an isolated Sb adatom on Zr(0001) was studied in transition-state theory on r2SCAN+rVV10 with PBEsol's prefactor (remark: this method missed its lab check on barriers; the slab's magnetism may be an artefact), where its rate constant k_hop(25 °C) per path, easiest direction equals 8.7e+10 s⁻¹.
Within ωB97M-V//r2SCAN+rVV10, TiI4 adsorbed on bare monoclinic HfO2(-111) (coverage 0.76 per nm², intact) (remark: not checked against measurements; at best metastable, as a reacted form is lower in r2SCAN+rVV10) is found to have an E_slab+ads − E_slab − E_ads,free of -3.67 eV.
Within HSE06-D3(BJ)//r2SCAN+rVV10 with a ωB97M-V cluster correction, the etch step (*N)2(*NH)HfF + HF(g) + H2O(g) → (*N)2HfF2···*NH2 + H2O(g) (HF adding across the Hf-N back bond (to *NH), with H2O as the proton's relay; Hf in place of the reacting Si atom; the site also has a dative bond to *NH) on β-Si3N4(0001) with a mixed termination of 6.0 NH2 nm⁻² and 6.0 NH nm⁻² (simulation cell of 1.50 nm²) (remark: r2SCAN+rVV10 missed its lab check on barriers) is found to have a ΔE‡ relative to the adsorbed reactants of 0.77 eV.
Within DFT-HSE06, the N_{O}–Ti_{Hf} pair in ordered Hf0.5Zr0.5O2 (space group Pc) (polar orthorhombic phase, Hf and Zr in alternate (001) planes, charge 0, spin 1/2, on the O site with 2 Hf and 1 Zr at a mean 2.11 Å, about C1 symmetry, nucleus: Zr with 6 O at 2.02 to 2.27 Å and 1 N at 2.29 Å, 2.29 Å from the atom with the most spin) (remark: this charge is never the stable one) is found to have an integrated spin magnetization in the atom's Voronoi volume of -0.006 electrons, a s-orbital spin population in the atom's PAW sphere of -0.002 electrons and an integrated d spin density inside the atomic PAW sphere of -0.006 electrons.
Within DFT-HSE06, K_{i} in cubic ordered InAs0.25P0.75 (space group P-43m) (ordered compound, μ_i set to the pure elements) (remark: a lower state may be missing; not checked against measurements) is found to have a ΔH_f (E_F = E_VBM + E_g/2) of 1.46 eV, a most stable charge state with the Fermi level at midgap of 1 e and an E_f(q = +1, E_F = E_VBM) of 0.89 eV.
Within DFT-r2SCAN, the Na_{Cd}–V_{Cd} pair in zincblende CdTe (lowest-energy configuration for each charge state) (remark: the pair may not be bound; not checked against measurements) is found to have a min eig(P_ij), elastic dipole tensor, q = -3, E_F − E_VBM = 0 (positive for expansion) of -5.5 eV, an intermediate principal double-force moment of the defect (elastic dipole, positive = expansive), charge -3, Fermi level at the top of the valence band of -5.4 eV and a largest principal value of the elastic dipole tensor in charge state -3 with the Fermi level at the VBM (positive for lattice expansion) of -5.0 eV.
The reaction Si-Si + H2S → Si-SH + H-Si of one molecule with one Si-Si bond in a-Si:H with C_H = 10 at.% (simulation cell: H12Si108) (avg. over 3 typical bond sites) was studied in PBE0-D3(BJ) on r2SCAN+rVV10 geometries (remark: barely checked against measurements; a learned potential made the glass; some cells of the glass have a lower form; probably about 0.2 eV too low, to judge by coupled cluster on molecules; many such bonds gave no path; at some sites the attacked bond doesn't fully break), where its TS energy (relative to the isolated molecule and bare glass) equals 1.74 eV.
Within r2SCAN+rVV10, wurtzite-type GaN with strontium substituted on 4.17% and silicon on 4.17% of the cation sites (zero pressure, single Ga44Sr2Si2N48 SQS realization, lowest switching path found with all atoms free to move independently, 48 f.u.) (remark: not checked against measurements) is found to have a ferroelectric switching barrier of 111.3 meV per formula unit.
Al(C2H5)3* → Al(C2H5)2* + C2H5* on acac-precovered (2.5 nm⁻²) Al/Sc-terminated Al3Sc(111) (2.03 nm² cell, acac: acetylacetonate) was studied in RPBE//rev-vdW-DF2 (remark: the layer rearranges into a higher form than its reference, and a lower one may exist; the reactant is unbound in this method, so this means little), where its activation energy from the adsorbed reactant equals 1.03 eV.
Within optB88-vdW//rev-vdW-DF2, the reaction NiCp(NO)* → Ni(Cp)* + NO* on Al/Ni-terminated NiAl(110) precovered with 3.0 (Cp) per nm² (in-plane cell area 1.64 nm²) (remark: the same calculation in rev-vdW-DF2 missed its lab check on clean surfaces' barriers; the clean surface's cell may differ in width) is found to have a TS energy shift, covered minus clean surface, gas-referenced of 0.56 eV.
The P_{Si}–V_{Si} pair in tetragonal ZrSiO4 (space group I41/amd) (lowest-energy configuration for each charge state) was studied in DFT-HSE06 (remark: not checked against measurements), where its min eig(P_ij), elastic dipole tensor, q = -3, E_F − E_VBM = 0 (positive for expansion) equals 14.9 eV, its intermediate principal double-force moment of the defect (elastic dipole, positive = expansive), charge -3, Fermi level at the top of the valence band equals 15.2 eV and its largest principal value of the elastic dipole tensor in charge state -3 with the Fermi level at the VBM (positive for lattice expansion) equals 20.9 eV.
Within DFT-r2SCAN, cubic AlAs (space group F-43m) (shear plane (111), shear direction [11-2], constant isotropic confining pressure 8 GPa, all other stresses relaxed, stress and strain zeroed after pressurization) is found to have a min. phonon freq. (28% shear strain, small-supercell q-points, excl. Γ acoustic modes, imaginary if < 0) of 1.87 THz.
gaseous Co(CO)2(NO)(NH3)⁻ (doublet, in loosely held pieces, anion of: amminedicarbonyl(nitrosyl)cobalt) was studied in ωB97X-D3(BJ), where its zero-point energy E_ZP equals 1.592 eV.
The N_{O}–N_{O} pair in cassiterite (SnO2) (charge 0, S = 1, approximately C2h symmetry) was studied in r2SCAN on HSE06 geometries, where its integrated spin density summed over all N sites equals 1.84 electrons, its integrated spin density summed over all O sites equals 0.20 electrons and its integrated spin density summed over all Sn sites equals -0.04 electrons.
A Ga atom (bonded to 4 O; 3.58 Å from the defect) at an O vacancy (charge 0; the missing O was bonded to 1 Ga and 3 Zn; nearest metals Ga at 1.6 Å, Zn at 1.7 Å, Zn at 1.9 Å, Zn at 2.4 Å and Zn at 3.4 Å) in amorphous In-Ga-Zn-O (In:Ga:Zn = 2:1:3) was studied in DFT-r2SCAN (remark: such values missed their lab check; a learned potential made the glass), where its ⁷¹Ga quadrupolar coupling constant C_Q equals 5.2 MHz and its asymmetry η_Q of the quadrupole coupling tensor equals 0.08.
Within binary-encounter-Bethe (BEB) theory on G0W0 levels//ωB97X-D3(BJ), gaseous ZnH(NEtMe) (name: (ethylmethylamido)hydridozinc) (remark: not checked against measurements) is found to have an electron-impact total ionization cross section (TICS) at 50 eV of 13.6 Å², an electron-impact total ionization cross section (TICS) at 70 eV of 14.6 Å², an electron-impact total ionization cross section (TICS) at 100 eV of 14.4 Å², an electron-impact total ionization cross section (TICS) at 200 eV of 12.0 Å², an electron-impact total ionization cross section (TICS) at 500 eV of 7.45 Å² and an electron-impact total ionization cross section (TICS) at 1000 eV of 4.67 Å².